DFT results

ZnRuTi2 [P4/mmm, no. 123], neutral titanium on the ruthenium site (Ti_Ru), 32-atom simulation cell, with respect to the elemental phases | WC (remark: doubtful: it includes the strain energy of another functional's geometry) | formation energy: 1.6 eV
LiKRbAs [P21/m, no. 11] | hybrid DFT (HSE06) | computed band gap: 1.4 eV
AgCu4Sn [F-43m], Pb substituting for Sn, 1 in 4 | MS-B86bl | density of states within about 0.4 eV of the Fermi level: 0.367 states/eV per atom
RhPt2 [I4/mmm], Pd substituting for Rh, 1 in 9 | DFT (PBEsol) | substitution energy: 0.1 eV